Computed values

formula & symmetry & method & remark & ratio of bulk to shear moduli (K/G) & P-wave velocity V_P [km s⁻¹] & speed of sound (transverse waves) [km s⁻¹] & mean sound velocity v_m [km s⁻¹] & T_D [K] & lower limit of lattice thermal conductivity [W m⁻¹ K⁻¹] \\
\hline
B-Nb2O5 & C2/c & DFT-r2SCAN & - & 1.92 & 6.29 & 3.49 & 3.88 & 504 & 1.4 \\
Tm10S19 & P4_2/n, tetragonal & DFT-r2SCAN & - & 1.75 & 4.97 & 2.83 & 3.15 & 348 & 0.82 \\
La2FeGa10 & I4/mmm & DFT-r2SCAN & metallic, and in good metals electrons carry most of the heat & 2.27 & 4.26 & 2.24 & 2.51 & 278 & 0.68 \\
CuBiCaS3 & P2_1/m, monoclinic & DFT-r2SCAN & - & 2.29 & 4.27 & 2.24 & 2.51 & 265 & 0.61 \\